Simulation summary

According to PET-OMAD-S (machine-learned potential), zinc at the magnesium position in MgSc2CSn (P2/m) (sublattice concentration 1/6) has a ΔE_sub of 0.5 eV.
According to SevenNet-l3i5 (machine-learned potential), a neutral vacant tellurium site (site 2 of 2) in In5Te6 (C2/m) (supercell of 33 atoms, under indium-rich conditions) has an E_form of 0.3 eV.
According to r²SCAN, the (010) surface of BaSrCrO4 (P21/m) (8.7 Å film) has a maximum local spin moment of 1.570 Bohr magnetons.
At the r2SCAN+D3(BJ) level, a sheet of In2Sb4Se4Te5 (Cm) (1L nanosheet) shows an E_vac − E_CBM of 4.7 eV.
According to GGA-PBEsol, the (1 0 0) facet of Ti2Te3 (C2/m) (t_film = 6.0 Å) has a calculated E_gap of 0.0 eV.
At the AM05 level, a (100) film of Sr4Sb2N (about 10 Å thick (on the ordered crystal's own axes), with Bi for the outermost Sb) (remark: doubtful) shows a work function φ of 2.9 eV.
According to PET-OMat-S (machine-learned potential), Bi substituting for Zn in Ca5ZnO6 (C2/m) (1 in 4) has a ΔE_sub of 1.2 eV.
At the optPBE-vdW level, Pb5CdSe6 (C2/m) shows a calculated E_gap of 0.8 eV.
At the TASK level, a neutral vacant antimony site in Ag2SbAlS4 (P1) (32-atom supercell) shows a calculated widest gap in the density of states around EF of 1.714 eV and a calculated occupied-unoccupied gap of 0.000 eV.
At the GGA-PBEsol level, Mn6Al2GaB6 (C2/m) shows a density of states within about 0.4 eV of the Fermi energy of 0.614 states/eV per atom, a near-EF spin polarization of 15.07 %, a maximum local spin moment of 0.380 Bohr magnetons and an energy of mixing ΔE_mix (reference states: Mn2AlB2 and Mn2GaB2, both in space group Cmmm) of -0.448 meV/atom.
At the r²SCAN level, a sheet of CoTeMoO6 shows a lattice parameter a of 5.027 Å, a cell length b of 5.260 Å and a vertical distance between the top and bottom atoms of 7.517 Å.
At the GGA-PBEsol level, a neutral Ir vacancy in HfIrRhSn (I-4m2) (32-atom cell) (remark: doubtful: the average over energy may be far from the value at the Fermi level itself, and can even change the other way) shows a density of states within about 0.4 eV of the Fermi energy of 0.339 states/eV per atom.
At the SevenNet-l3i5 (machine-learned potential) level, tantalum at the molybdenum position in MoAgCl6 (R-3) (sublattice concentration 1/4) shows a ΔE_sub of -3.1 eV.
According to DFT-LDA, neutral tin on the manganese site in tusionite (MnB2SnO6) (40-atom supercell) has a total magnetization of the cell of 15 Bohr magnetons and a maximum local spin moment of 4.807 Bohr magnetons.
According to SevenNet-0 (machine-learned potential), Ti2In (P63/mmc) has a bulk modulus B0 of 117 GPa.
At the PBEsol+U level, CsTlZn2Sb2 (P-3m1) shows a calculated E_gap of 0.4 eV.
At the GGA-PBEsol level, a (100) film of BaSrAu4 (film thickness ca. 7 Å, Miller–Bravais indices {11-20} in the underlying hexagonal lattice) shows a density of states within about 0.2 eV of the Fermi energy of 0.280 states/eV per atom.
At the HSE level, the (1 1 0) facet of Cs2AgIrCl6 (Fm-3m) (t_film = 14.2 Å) shows an ionisation energy of 6.4 eV.
At the PBEsol+DMFT level, Sc12FeAl3 (P4/mmm) shows a largest screened d-shell local moment in the paramagnetic phase of 1.351 Bohr magnetons and an instantaneous d-shell moment (maximum over sites) of 2.225 Bohr magnetons.
Measurements on MgTe (phase not stated) find a band gap of 3.49 eV. At the HSE level, MgTe (P42/mnm) shows a calculated widest gap in the density of states around EF of 3.291 eV and a calculated occupied-unoccupied gap of 3.291 eV.
At the r2SCAN+SOC level, the (10-10) facet of Mg3Y2Cu (P63/mmc) (t_film = 15.2 Å) shows a calculated E_gap of 0.0 eV.
At the HISS level, a neutral Br vacancy (next to 1 Cu) in CuZrBr6 (C2) (32-atom cell) (remark: doubtful) shows a calculated widest gap in the density of states around EF of 1.713 eV and a calculated occupied-unoccupied gap of 1.713 eV.
According to GGA-PBEsol, a neutral vacant silver site in YPtAg2 (I4/mmm) (36-atom cell, μi = μi(pure element)) has an E_form of 0.9 eV.
According to HSE, the (1 0 0) facet of Ag2GaBO4 (I-4) (t_film = 9.7 Å) has an ionisation energy of 6.0 eV.
At the r²SCAN level, a neutral vacant aluminum site in Pd8InAl2 (P-1) (33-atom supercell) (remark: doubtful: the average over energy may be far from the value at the Fermi level itself, and can even change the other way) shows a density of states within about 0.4 eV of the Fermi energy of 0.428 states/eV per atom.
At the r2SCAN+SOC level, the (0 0 1) facet of NbAu2 (Cmcm) (t_film = 4.8 Å) shows a calculated E_gap of 0.0 eV.
According to PBEsol+U, gadolinium at the bismuth position in Bi2O2Te (I4/mmm) (sublattice concentration 1/10) has a density of states within about 0.4 eV of the Fermi energy of 0.049 states/eV per atom, a near-EF spin polarization of 0.58 %, a total magnetization of the cell of 7 Bohr magnetons and a maximum local spin moment of 6.863 Bohr magnetons.
At the r²SCAN level, Fr2KCdF6 (I4/m) shows a lattice parameter a of 6.629 Å and a c of 9.378 Å.
At the r2SCAN+SOC level, indium at the germanium position in a sheet of SnGeTe3 (sublattice concentration 1/6) shows a work function φ of 5.0 eV.
According to HSE, the (10-10) facet of Sc3FeGa3Sn2 (P-62m) (t_film = 12.0 Å) has a work function φ of 3.6 eV.
According to r²SCAN, the (100) surface of Cs2PbCl2Br2 (I4/mmm) (5.6 Å film) has an ionisation energy of 5.7 eV.
At the SevenNet-l3i5+D3(BJ) (machine-learned potential) level, AlZn2SbO6 (R3) shows a second-order elastic constant C44 of 88.88 GPa, a ν (Hill average) of 0.289, a longitudinal sound velocity vl (polycrystalline) of 7.232 km s⁻¹, a transverse wave speed cT in a polycrystalline solid of 3.939 km s⁻¹ and a Debye characteristic temperature from elastic data of 602.6 K.